[r2SCAN] amorphous In-Ga-O with In:Ga = 2:1, O atom (bonded to 3 In and 1 Ga; 3.49 Å from the defect) at an O vacancy holding two H (charge +2; as one H on metal and a hydroxyl; the missing O was bonded to 1 In and 2 Ga; nearest metals Ga at 2.0 Å, Ga at 2.1 Å, In at 2.4 Å, In at 3.0 Å and Ga at 3.7 Å) (remark: not checked against measurements; a learned potential made the glass; without the cell's charged background, about 0.2 eV higher per unit of positive charge; with the core hole its sign may differ): initial-state O 1s core-level binding energy shift relative to the O average in the defect-free film = 0.59 eV, O 1s binding energy shift without final-state effects, relative to the same atom in the absence of the defect = 0.38 eV